formula, symmetry, system, method, remark, result
"Ge(100)-(2×1), with one H on each dimer atom", -, "gain peak (mostly the antisymmetric deformation of CH3 bonded to N) in the infrared difference spectrum (after less before, reacting groups only, field normal to the surface, 20 cm-1 line width) of the step Ge-H* + SiMe3(NMe2) → Ge-NMe2* + SiHMe3, 1.3 nm² cell", r²SCAN+rVV10, the product may have lower forms, harmonic vibrational frequency 1471 1/cm
α-quartz SiO2, P3221, "C on O's site next to interstitial H, charge 0, C1 symmetry, local vibrational mode: the highest of 2, mainly a stretch of C-H", r²SCAN, -, harmonic frequency 3182 1/cm; ω_harm (defect H → D) 2334 1/cm; harmonic LVM frequency (defect carbon as ¹³C instead of ¹²C) 3173 1/cm
silicon, -, "carbon interstitial complexed with a substitutional antimony impurity, charge 0, Cs symmetry, local vibrational mode: the highest of 3", HSE06 at r²SCAN's lattice, -, harmonic wavenumber for a supercell of 64 lattice sites with single-k-point sampling 1050 1/cm
hydroxyl-covered (0001) face of alpha-Al₂O₃ with 15.3 bridged OH groups/nm², -, "band of the bend of OH bonded to two Al (the 3rd highest in wavenumber of 4 such; 4 modes per cell) at the reacting site after the step O-H* + O-MoF5* → (O)2MoF4* + HF (earlier: MoF6 binds at O-H and loses F as HF), 1.4 nm² cell", rev-vdW-DF2, such values missed their lab check in r2SCAN+rVV10; the product may have lower forms, ω_harm (intensity-weighted mean) 808 1/cm
β-silicon nitride, -, "hydrogen interstitial, charge -1, Cs symmetry, local vibrational mode: the 2nd highest of 3", HSE06 at r²SCAN's lattice, -, harmonic frequency 1791 1/cm
gallium nitride, -, "fluorine interstitial, charge -1, C3v symmetry, local vibrational mode: the 3rd highest of 4 found about its light atoms, 2-fold degenerate, in a phonon gap", r²SCAN, "its lab check passed, but had no case like this; further local modes may be missing", harmonic frequency 409 1/cm
gaseous SOF2⁺, -, "doublet, cation of: thionyl fluoride", ωB97X-D3(BJ), -, "harmonic vibrational wavenumber (mode 1 of 6, in increasing order) 388 1/cm; harmonic vibrational wavenumber (mode 2 of 6, in increasing order) 402 1/cm; harmonic vibrational wavenumber (mode 3 of 6, in increasing order) 452 1/cm; harmonic vibrational wavenumber (mode 4 of 6, in increasing order) 907 1/cm; harmonic vibrational wavenumber (mode 5 of 6, in increasing order) 982 1/cm; harmonic vibrational wavenumber (mode 6 of 6, in increasing order) 1270 1/cm"
C, Fd-3m, "Mg on C's site next to interstitial H, charge +1, Cs but nearly C3v symmetry, local vibrational mode: the only one, mainly a stretch of C-H", HSE06 at r²SCAN's lattice, "rough, as the stretch pulls hard on its neighbours", harmonic frequency 4128 1/cm
pristine m-HfO₂(1̄11) surface, -, "band of the symmetric Si-C stretch of CH3 bonded to Si (one mode per cell) at the reacting site after the step SiMe3(NMe2) → SiMe3* + NMe2*, 1.3 nm² cell", r²SCAN+rVV10, such values missed their lab check in r2SCAN+rVV10; the product may have lower forms, harmonic vibrational frequency 623 1/cm; harmonic vibrational frequency upon H-to-D isotopic substitution 550 1/cm
gaseous IrHF2⁻, -, "doublet, anion of: difluorohydridoiridium", ωB97X-D3(BJ), -, "harmonic vibrational wavenumber (mode 1 of 6, in increasing order) 163 1/cm; harmonic vibrational wavenumber (mode 2 of 6, in increasing order) 206 1/cm; harmonic vibrational wavenumber (mode 3 of 6, in increasing order) 402 1/cm; harmonic vibrational wavenumber (mode 4 of 6, in increasing order) 528 1/cm; harmonic vibrational wavenumber (mode 5 of 6, in increasing order) 549 1/cm; harmonic vibrational wavenumber (mode 6 of 6, in increasing order) 2392 1/cm"
aluminum nitride, -, "hydrogen interstitial, charge -1, C3v symmetry, local vibrational mode: the 2nd highest of 2", r²SCAN, -, harmonic frequency 1384 1/cm; ω_harm (defect H → D) 1012 1/cm
4H-silicon carbide, P6₃mc, "carbon self-interstitial complexed with a boron dopant on a silicon site, 4H polytype, charge +1, Cs symmetry, local vibrational mode: the 3rd highest of 5", RPBE at r²SCAN's lattice, -, harmonic frequency 1078 1/cm
aluminum arsenide, -, "hydrogen interstitial complexed with an arsenic vacancy defect, charge -2, Cs symmetry, local vibrational mode: the highest of 4, mainly a stretch of Al-H", r²SCAN, "rough, as the stretch pulls hard on its neighbours", harmonic frequency 1859 1/cm; harmonic wavenumber for a supercell of 64 lattice sites with single-k-point sampling 1876 1/cm; ω_harm (defect H → D) 1327 1/cm
gaseous Cu(NH2)⁻, -, "doublet, anion of: amidocopper", ωB97X-D3(BJ), -, "harmonic vibrational wavenumber (mode 1 of 6, in increasing order) 481 1/cm; harmonic vibrational wavenumber (mode 2 of 6, in increasing order) 496 1/cm; harmonic vibrational wavenumber (mode 3 of 6, in increasing order) 625 1/cm; harmonic vibrational wavenumber (mode 4 of 6, in increasing order) 1539 1/cm; harmonic vibrational wavenumber (mode 5 of 6, in increasing order) 3448 1/cm; harmonic vibrational wavenumber (mode 6 of 6, in increasing order) 3531 1/cm"